{"compound": "a-InGaZnO₄", "system": "O atom (bonded to 1 In and 3 Zn; 3.70 Å from the defect) at interstitial H (charge +1; as a hydroxyl; nearest metals Ga at 2.3 Å, Zn at 2.4 Å, Zn at 2.6 Å, In at 2.8 Å and In at 2.8 Å)", "method": "DFT (r2SCAN)", "remark": "such values missed their lab check; a learned potential made the glass; includes a lasting rearrangement of the glass; the sign means little, as η is near 1", "¹⁷O quadrupole coupling constant (C_Q) [MHz]": 1.64, "electric-field-gradient (EFG) asymmetry η": 0.91}
{"compound": "a-In-Zn-O (cation ratio In:Zn = 1:1)", "system": "O atom (bonded to 1 In and 3 Zn; 3.23 Å from the defect) at an O vacancy (charge +2; the missing O was bonded to 1 In and 3 Zn; nearest metals Zn at 2.3 Å, Zn at 2.3 Å, Zn at 2.5 Å, In at 2.5 Å and Zn at 3.0 Å)", "method": "HSE06 on r²SCAN geometries", "remark": "such values missed their lab check; a learned potential made the glass", "¹⁷O quadrupole coupling constant (C_Q) [MHz]": -2.91}
{"compound": "a-In-Zn-O (cation ratio In:Zn = 1:3)", "system": "O atom (bonded to 1 In and 3 Zn; 3.35 Å from the defect) at an O vacancy (charge 0; the missing O was bonded to 1 In and 3 Zn; nearest metals Zn at 1.6 Å, Zn at 1.8 Å, In at 1.9 Å, Zn at 3.1 Å and Zn at 3.2 Å)", "method": "DFT (r2SCAN)", "remark": "such values missed their lab check; a learned potential made the glass; it may ionize in a larger cell", "¹⁷O quadrupole coupling constant (C_Q) [MHz]": 1.47, "electric-field-gradient (EFG) asymmetry η": 0.80}
{"compound": "In-Ga-Zn oxide (amorphous, 5:1:6 metal atomic ratio)", "system": "O atom (bonded to 1 In and 3 Zn; 3.71 Å from the defect) at interstitial H (charge +1; as a hydroxyl; nearest metals In at 2.5 Å, In at 2.7 Å, In at 2.7 Å, Zn at 2.8 Å and Zn at 3.0 Å)", "method": "HSE06 on r²SCAN geometries", "remark": "such values missed their lab check; a learned potential made the glass", "¹⁷O quadrupole coupling constant (C_Q) [MHz]": -1.81}